Calculated properties

Within r²SCAN+rVV10, In₄Ba₉ in I4/m (remark: the magnetic order is undecided) is found to have a maximum local magnetic moment of 0.07 μ_B, a Js of 0.01 T and a magnitude of the spin polarisation P at the Fermi energy of 8 %.
Within r2SCAN, SnGa₃Co₄ in R3̄m (remark: the magnetic order is undecided) is found to have a maximum local magnetic moment of 0.99 μ_B, a Js of 0.00 T, a magnitude of the spin polarisation P at the Fermi energy of 0.00 % and an energetic preference for ferromagnetism over the lowest-lying alternative ordering of -4 meV per magnetic atom.
LiEuCu2As2 in P-3m1 was studied in r2SCAN, where its maximum local magnetic moment equals 6.68 μ_B, its Js equals 0.00 T, its magnitude of the spin polarisation P at the Fermi energy equals 0.00 % and its energetic preference for ferromagnetism over the lowest-lying alternative ordering equals -7 meV per magnetic atom.
Within r²SCAN+U, Mn₂CuO₆ in P3̄1m is found to have a maximum local magnetic moment of 2.52 μ_B, a Js of 0.41 T, a magnitude of the spin polarisation P at the Fermi energy of 100 % and an energetic preference for ferromagnetism over the lowest-lying alternative ordering of -67 meV per magnetic atom.